Calculated properties

With hybrid DFT (HSE06), we obtain for Hf4CrCN4 (I4mm) a largest atomic spin magnetic moment of 3.249 μB.
With DFT (r2SCAN), we obtain for Sc5Bi4Te (Immm) a ΔEf of -0.96 eV atom⁻¹.
Calculations on Mg2SnSiN4 (I-4) (-4.5% biaxial strain in the (001) plane) with DFT (r2SCAN) yield a strain-induced change in total energy of 29.40 meV/atom and a mean in-plane normal stress in the tension-positive convention of -9.229 GPa.
With GFN1-xTB (tight binding), we obtain for Mo2NbSnS8 (Amm2) (-2.4% uniaxial strain along [001], other dimensions held) a mean density of states in a window of roughly ±0.4 eV centred on EF of 0.552 states/eV per atom.
With AM05, we obtain for CaBi2HfO6 (P-6m2) (remark: doubtful) an orientationally averaged effective hole mass (harmonic average) of 1.305 m_e.
Calculations on Ta2MnCuPt12 (I4/mmm) (+1% biaxial strain in the (001) plane) with PET-OMat-S (machine-learned potential) yield a strain-induced change in total energy of 2.537 meV/atom and a mean in-plane normal stress in the tension-positive convention of 2.578 GPa.
With DFT (r2SCAN), we obtain for NiAgCuAl (Pmmm) a ΔEf of -0.13 eV atom⁻¹.
With PET-OMAD-S (machine-learned potential), we obtain for HfBi (P6_3/mmc) a shear modulus (VRH average) of 27.61 GPa, a Hill Young's modulus EH of 74.96 GPa, a stiffness matrix element C11 of 98.39 GPa, a stiffness matrix element C12 of 78.19 GPa, a stiffness matrix element C13 of 80.72 GPa and a stiffness matrix element C33 of 120.0 GPa.